First-principles data

Task: estimate the HSE06 hybrid DFT result for P on Ge's site next to Sb on Si's site in zinc-blende SiGe (space group F-43m) (an ordered alloy, charge +1, spin 1/2, about C3v symmetry, nucleus: Sb with 3 Ge at 2.61 Å and 1 P at 2.76 Å, part of the defect, 2.76 Å from the atom with the most spin).
Answer: f-electron spin density integrated over the atomic PAW sphere 0.001 electrons